- YHfNi$_2$Al$_4$ [Amm2]: DFT-r2SCAN elastic constant (C44) 76.7 GPa, elastic constant (C55) 84.1 GPa, elastic constant (C66) 127 GPa